Simulation summary

[HSE06 on r2SCAN geometries] amorphous gallium zinc oxide with an atomic Ga:Zn ratio of 5:1, Zn atom (neighbours O at 1.91, 1.91, 1.95 and 2.48 Å; nearest metal Ga at 3.02 Å; 4.51 Å from the defect) at an O vacancy (charge +1; the missing O was bonded to 3 Ga; nearest metals Ga at 1.7 Å, Ga at 1.8 Å, Ga at 2.3 Å, Ga at 3.4 Å and Ga at 3.4 Å) (remark: a learned potential made the glass; this form is never the stable one in HSE06): net s spin on the atom (in its PAW sphere) = 0.003 electrons, net p spin on the atom (in its PAW sphere) = 0.002 electrons, net d spin on the atom (in its PAW sphere) = 0.002 electrons
[HSE06 on r2SCAN geometries] In2O3 in the amorphous phase, In atom (neighbours O at 2.12, 2.18, 2.21 and 2.21 Å; H at 1.80 Å; nearest metal In at 3.26 Å; 1.8 Å from the defect) at an O vacancy holding one H (charge 0; as H on metal; the missing O was bonded to 3 In; nearest metals In at 2.1 Å, In at 2.5 Å, In at 2.5 Å, In at 3.3 Å and In at 3.6 Å) (remark: a learned potential made the glass; it may ionize in a larger cell; this form is never the stable one in HSE06): net s spin on the atom (in its PAW sphere) = 0.016 electrons, net p spin on the atom (in its PAW sphere) = 0.015 electrons, net d spin on the atom (in its PAW sphere) = 0.002 electrons
[r²SCAN] amorphous multicomponent oxide with In, Ga and Zn cations in a mole ratio of 2:3:1, In atom (neighbours O at 2.10, 2.15, 2.18, 2.18, 2.25 and 2.39 Å; nearest metal Ga at 3.07 Å; 4.1 Å from the defect) at an O vacancy holding one H (charge 0; as H on metal; the missing O was bonded to 1 In and 2 Ga; nearest metals In at 2.0 Å, Zn at 2.2 Å, In at 3.1 Å, Ga at 3.2 Å and Ga at 3.2 Å) (remark: a learned potential made the glass; this form is never the stable one in HSE06): net s spin on the atom (in its PAW sphere) = 0.008 electrons, net p spin on the atom (in its PAW sphere) = 0.004 electrons, net d spin on the atom (in its PAW sphere) = 0.001 electrons
[LAK on r2SCAN geometries] amorphous multicomponent oxide with In, Ga and Zn cations in a mole ratio of 1:3:2, In atom (neighbours O at 2.04, 2.05, 2.09 and 2.09 Å; nearest metal Ga at 2.83 Å; 4.62 Å from the defect) at an O vacancy holding one H (charge 0; as H on metal; the missing O was bonded to 2 Ga and 1 Zn; nearest metals Ga at 1.7 Å, Zn at 2.0 Å, Ga at 2.8 Å, Ga at 3.3 Å and Ga at 3.3 Å) (remark: a learned potential made the glass; it may ionize in a larger cell; this form is never the stable one in HSE06): net s spin on the atom (in its PAW sphere) = 0.006 electrons, net p spin on the atom (in its PAW sphere) = 0.000 electrons, net d spin on the atom (in its PAW sphere) = 0.004 electrons
[LAK on r2SCAN geometries] amorphous In-Ga-Zn oxide (In:Ga:Zn = 4:2:3), In atom (neighbours O at 2.07, 2.07, 2.10 and 2.16 Å; nearest metal In at 3.09 Å; 2.15 Å from the defect) at an O vacancy (charge +1; the missing O was bonded to 2 In and 1 Zn; nearest metals In at 2.0 Å, Zn at 2.1 Å, In at 2.2 Å, Ga at 3.5 Å and In at 3.5 Å) (remark: a learned potential made the glass; it may ionize in a larger cell; this form is never the stable one in HSE06): net s spin on the atom (in its PAW sphere) = 0.035 electrons, net p spin on the atom (in its PAW sphere) = 0.019 electrons, net d spin on the atom (in its PAW sphere) = 0.006 electrons
[HSE06 on r2SCAN geometries] InGaZnO4 in the amorphous phase, O atom (neighbours Ga at 1.81 Å (which has 3 O), Zn at 1.95 Å (4 O), In at 2.05 Å (5 O); 3.09 Å from the defect) at an O vacancy (charge +1; the missing O was bonded to 1 In, 2 Ga and 1 Zn; nearest metals Ga at 1.8 Å, Zn at 2.1 Å, In at 2.3 Å, Ga at 2.3 Å and Ga at 3.4 Å) (remark: a learned potential made the glass; it may ionize in a larger cell; this form is never the stable one in HSE06): net s spin on the atom (in its PAW sphere) = 0.007 electrons, net p spin on the atom (in its PAW sphere) = 0.040 electrons
[r²SCAN] amorphous multicomponent oxide with In, Ga and Zn cations in a mole ratio of 1:1:2, In atom (neighbours O at 2.10, 2.14, 2.20, 2.26, 2.27 and 2.31 Å; nearest metal Zn at 3.28 Å; 4.74 Å from the defect) at an O vacancy (charge +1; the missing O was bonded to 1 In, 1 Ga and 2 Zn; nearest metals Ga at 1.7 Å, Zn at 2.2 Å, In at 2.4 Å, Zn at 2.9 Å and Ga at 3.2 Å) (remark: a learned potential made the glass; this form is never the stable one in HSE06): net s spin on the atom (in its PAW sphere) = 0.002 electrons, net p spin on the atom (in its PAW sphere) = 0.002 electrons, net d spin on the atom (in its PAW sphere) = 0.001 electrons
[r²SCAN] amorphous multicomponent oxide with In, Ga and Zn cations in a mole ratio of 1:3:6, In atom (neighbours O at 2.07, 2.13, 2.14, 2.16 and 2.18 Å; nearest metal Ga at 3.06 Å; 4.21 Å from the defect) at an O vacancy (charge +1; the missing O was bonded to 1 Ga and 3 Zn; nearest metals Zn at 1.8 Å, Zn at 2.1 Å, Zn at 2.3 Å, Ga at 2.7 Å and Zn at 2.9 Å) (remark: a learned potential made the glass; this form is never the stable one in HSE06): net s spin on the atom (in its PAW sphere) = 0.001 electrons, net p spin on the atom (in its PAW sphere) = 0.000 electrons, net d spin on the atom (in its PAW sphere) = 0.001 electrons
[HSE06 on r2SCAN geometries] amorphous indium gallium oxide with an atomic In:Ga ratio of 1:5, O atom (neighbours Ga at 1.84 Å (which has 4 O), Ga at 1.86 Å (4 O), In at 2.39 Å (4 O); 4.26 Å from the defect) at an O vacancy holding one H (charge 0; as H on metal; the missing O was bonded to 3 Ga; nearest metals Ga at 1.8 Å, Ga at 1.8 Å, Ga at 2.4 Å, Ga at 3.4 Å and Ga at 3.5 Å) (remark: a learned potential made the glass; this form is never the stable one in HSE06): net s spin on the atom (in its PAW sphere) = 0.011 electrons, net p spin on the atom (in its PAW sphere) = 0.049 electrons
[LAK on r2SCAN geometries] amorphous indium zinc oxide with an atomic In:Zn ratio of 1:5, Zn atom (neighbours O at 1.94, 1.98 and 2.02 Å; H at 1.68 Å; nearest metal Zn at 2.97 Å; 1.68 Å from the defect) at interstitial H (charge 0; as H on metal; nearest metals Zn at 1.7 Å, Zn at 1.7 Å, In at 2.8 Å, Zn at 3.0 Å and In at 3.0 Å) (remark: a learned potential made the glass; the structure isn't a minimum in HSE06; this form is never the stable one in HSE06): net s spin on the atom (in its PAW sphere) = -0.001 electrons, net p spin on the atom (in its PAW sphere) = 0.007 electrons, net d spin on the atom (in its PAW sphere) = 0.023 electrons
[HSE06 on r2SCAN geometries] amorphous multicomponent oxide with In, Ga and Zn cations in a mole ratio of 5:1:6, In atom (neighbours O at 2.11, 2.16, 2.18, 2.23, 2.31 and 2.36 Å; nearest metal Zn at 2.95 Å; 4.38 Å from the defect) at an O vacancy (charge +1; the missing O was bonded to 1 In, 1 Ga and 1 Zn; nearest metals Ga at 1.8 Å, Zn at 2.1 Å, In at 2.4 Å, Zn at 3.3 Å and Zn at 3.8 Å) (remark: a learned potential made the glass; it may ionize in a larger cell; this form is never the stable one in HSE06): net s spin on the atom (in its PAW sphere) = 0.002 electrons, net p spin on the atom (in its PAW sphere) = 0.001 electrons, net d spin on the atom (in its PAW sphere) = 0.000 electrons
[HSE06 on r2SCAN geometries] amorphous indium zinc oxide with an atomic In:Zn ratio of 5:1, In atom (neighbours O at 2.04, 2.08, 2.08 and 2.17 Å; nearest metal Zn at 3.04 Å; 2.03 Å from the defect) at an O vacancy (charge +1; the missing O was bonded to 3 In; nearest metals In at 1.8 Å, In at 2.0 Å, In at 2.2 Å, In at 3.6 Å and In at 3.6 Å) (remark: a learned potential made the glass; this form is never the stable one in HSE06): net s spin on the atom (in its PAW sphere) = 0.008 electrons, net p spin on the atom (in its PAW sphere) = 0.012 electrons, net d spin on the atom (in its PAW sphere) = 0.011 electrons
[HSE06 on r2SCAN geometries] amorphous indium zinc oxide with an atomic In:Zn ratio of 1:2, In atom (neighbours O at 2.06, 2.13, 2.18, 2.32 and 2.43 Å; nearest metal In at 3.18 Å; 6.34 Å from the defect) at an O vacancy (charge +1; the missing O was bonded to 1 In and 3 Zn; nearest metals Zn at 1.7 Å, In at 1.8 Å, Zn at 2.2 Å, Zn at 2.7 Å and In at 3.2 Å) (remark: a learned potential made the glass; it may ionize in a larger cell; this form is never the stable one in HSE06): net s spin on the atom (in its PAW sphere) = 0.002 electrons, net p spin on the atom (in its PAW sphere) = 0.000 electrons, net d spin on the atom (in its PAW sphere) = 0.000 electrons
[HSE06 on r2SCAN geometries] amorphous multicomponent oxide with In, Ga and Zn cations in a mole ratio of 2:1:1, In atom (neighbours O at 2.13, 2.14, 2.15, 2.18, 2.25 and 2.33 Å; nearest metal In at 3.22 Å; 5.32 Å from the defect) at an O vacancy (charge +1; the missing O was bonded to 1 Ga and 2 Zn; nearest metals Ga at 1.8 Å, Zn at 2.0 Å, Zn at 2.8 Å, Zn at 3.0 Å and Zn at 3.3 Å) (remark: a learned potential made the glass; this form is never the stable one in HSE06): net s spin on the atom (in its PAW sphere) = 0.003 electrons, net p spin on the atom (in its PAW sphere) = 0.003 electrons, net d spin on the atom (in its PAW sphere) = 0.002 electrons
[LAK on r2SCAN geometries] amorphous multicomponent oxide with In, Ga and Zn cations in a mole ratio of 3:1:1, H atom (neighbours Zn at 1.73 Å (which has 3 O), In at 1.90 Å (5 O); nearest O at 2.74 and 2.83 Å) at an O vacancy holding one H (charge 0; as H on metal; the missing O was bonded to 3 In; nearest metals In at 1.9 Å, In at 2.1 Å, In at 2.5 Å, Zn at 2.6 Å and In at 3.6 Å) (remark: a learned potential made the glass; this form is never the stable one in HSE06): net s spin on the atom (in its PAW sphere) = 0.030 electrons
[HSE06 on r2SCAN geometries] amorphous gallium zinc oxide with an atomic Ga:Zn ratio of 1:2, O atom (neighbours Ga at 1.85 Å (which has 3 O), Ga at 1.92 Å (4 O), Ga at 1.94 Å (4 O); 2.56 Å from the defect) at an O vacancy (charge +1; the missing O was bonded to 1 Ga and 2 Zn; nearest metals Zn at 1.6 Å, Ga at 1.8 Å, Zn at 2.4 Å, Ga at 3.2 Å and Zn at 3.4 Å) (remark: a learned potential made the glass; this form is never the stable one in HSE06): net s spin on the atom (in its PAW sphere) = 0.006 electrons, net p spin on the atom (in its PAW sphere) = 0.051 electrons
[LAK on r2SCAN geometries] amorphous In-Ga-Zn oxide (In:Ga:Zn = 5:1:3), Ga atom (neighbours O at 1.82, 1.83 and 1.86 Å; nearest metal Zn at 2.84 Å; 1.65 Å from the defect) with the most spin in its sphere at an O vacancy (charge +1; the missing O was bonded to 1 In, 1 Ga and 1 Zn; nearest metals Ga at 1.6 Å, Zn at 1.7 Å, In at 2.3 Å, Zn at 3.4 Å and In at 3.5 Å) (remark: a learned potential made the glass; it may ionize in a larger cell; this form is never the stable one in HSE06): net s spin on the atom (in its PAW sphere) = 0.062 electrons, net p spin on the atom (in its PAW sphere) = 0.089 electrons, net d spin on the atom (in its PAW sphere) = 0.012 electrons
[r²SCAN] amorphous In-Ga oxide (In:Ga = 2:1), In atom (neighbours O at 2.11, 2.13, 2.15, 2.17 and 2.26 Å; nearest metal In at 3.16 Å; 4.7 Å from the defect) at an O vacancy (charge +1; the missing O was bonded to 3 In and 1 Ga; nearest metals In at 1.9 Å, In at 2.1 Å, Ga at 2.2 Å, In at 2.7 Å and Ga at 3.3 Å) (remark: a learned potential made the glass; this form is never the stable one in HSE06): net s spin on the atom (in its PAW sphere) = 0.002 electrons, net p spin on the atom (in its PAW sphere) = 0.001 electrons, net d spin on the atom (in its PAW sphere) = 0.000 electrons
[r²SCAN] amorphous multicomponent oxide with In, Ga and Zn cations in a mole ratio of 1:2:1, O atom (neighbours Zn at 1.97 Å (which has 4 O), Zn at 2.00 Å (4 O), In at 2.14 Å (4 O), In at 2.21 Å (6 O); 3.53 Å from the defect) at an O vacancy holding one H (charge 0; as H on metal; the missing O was bonded to 2 In, 1 Ga and 1 Zn; nearest metals In at 1.7 Å, Zn at 1.9 Å, Ga at 2.5 Å, In at 2.7 Å and Zn at 3.9 Å) (remark: a learned potential made the glass; this form is never the stable one in HSE06): net s spin on the atom (in its PAW sphere) = 0.003 electrons, net p spin on the atom (in its PAW sphere) = 0.026 electrons
[LAK on r2SCAN geometries] amorphous In-Ga-Zn oxide (In:Ga:Zn = 10:1:1), O atom (neighbours Ga at 1.85 Å (which has 4 O), Zn at 2.17 Å (5 O), In at 2.18 Å (5 O); H at 2.24 Å; 2.24 Å from the defect) at interstitial H (charge 0; as H on metal; nearest metals Zn at 1.8 Å, In at 2.4 Å, Ga at 2.7 Å, In at 3.0 Å and Ga at 3.1 Å) (remark: a learned potential made the glass; this form is never the stable one in HSE06): net s spin on the atom (in its PAW sphere) = 0.006 electrons, net p spin on the atom (in its PAW sphere) = 0.165 electrons
[r²SCAN] Ga2O3 in the amorphous phase, O atom (neighbours Ga at 1.86 Å (which has 4 O), Ga at 1.87 Å (3 O), Ga at 1.95 Å (5 O); 2.95 Å from the defect) at an O vacancy (charge +1; the missing O was bonded to 3 Ga; nearest metals Ga at 1.7 Å, Ga at 2.5 Å, Ga at 2.6 Å, Ga at 3.6 Å and Ga at 3.6 Å) (remark: a learned potential made the glass; this form is never the stable one in HSE06): net s spin on the atom (in its PAW sphere) = 0.008 electrons, net p spin on the atom (in its PAW sphere) = 0.042 electrons
[r²SCAN] amorphous indium zinc oxide with an atomic In:Zn ratio of 1:3, O atom (neighbours In at 2.02 Å (which has 4 O), Zn at 2.03 Å (4 O), Zn at 2.03 Å (4 O), Zn at 2.35 Å (4 O); 2.79 Å from the defect) at an O vacancy (charge +1; the missing O was bonded to 1 In and 3 Zn; nearest metals Zn at 1.9 Å, Zn at 1.9 Å, Zn at 2.5 Å, In at 2.6 Å and In at 3.3 Å) (remark: a learned potential made the glass; it may ionize in a larger cell; this form is never the stable one in HSE06): net s spin on the atom (in its PAW sphere) = 0.007 electrons, net p spin on the atom (in its PAW sphere) = 0.035 electrons
[LAK on r2SCAN geometries] amorphous multicomponent oxide with In, Ga and Zn cations in a mole ratio of 1:4:1, Zn atom (neighbours O at 1.91, 1.96 and 1.96 Å; nearest metal Ga at 2.61 Å; 4.74 Å from the defect) at an O vacancy holding one H (charge 0; as H on metal; the missing O was bonded to 1 In, 1 Ga and 2 Zn; nearest metals Zn at 1.7 Å, Zn at 1.9 Å, Ga at 2.2 Å, In at 2.4 Å and Ga at 3.5 Å) (remark: a learned potential made the glass; this form is never the stable one in HSE06): net s spin on the atom (in its PAW sphere) = 0.040 electrons, net p spin on the atom (in its PAW sphere) = 0.054 electrons, net d spin on the atom (in its PAW sphere) = 0.018 electrons
[HSE06 on r2SCAN geometries] amorphous indium zinc oxide with an atomic In:Zn ratio of 2:1, H atom (neighbours In at 1.81 Å (which has 4 O), In at 2.02 Å (3 O); nearest O at 2.45 and 2.69 Å) at an O vacancy holding one H (charge 0; as H on metal; the missing O was bonded to 3 In; nearest metals In at 1.7 Å, Zn at 2.4 Å, In at 2.5 Å, Zn at 2.5 Å and Zn at 3.2 Å) (remark: a learned potential made the glass; the structure isn't a minimum in HSE06; it may ionize in a larger cell; this form is never the stable one in HSE06): net s spin on the atom (in its PAW sphere) = 0.046 electrons